α-cristobalite SiO2(101) slab with single (Q3) silanols at a coverage of 4.9 nm⁻², O atom (in C3H7O2V; bonded to C and V; accepting an H bond from O) of the adsorbed product of the step O-VO(OiPr)2* + H → O-VO(OiPr)* + iPrOH (earlier: VO(OiPr)3 binds at O-H and loses OiPr as iPrOH), surface coverage 0.61 nm⁻²
functional: r²SCAN+rVV10
remark: the product may have lower forms
bond length d(O-C): 1.43 Å
bond length d(O-V): 1.85 Å
acceptor···H separation in the H bond accepted from O–H: 1.68 Å
z coordinate relative to the highest non-hydrogen atom of the slab without adsorbate: 1.3 Å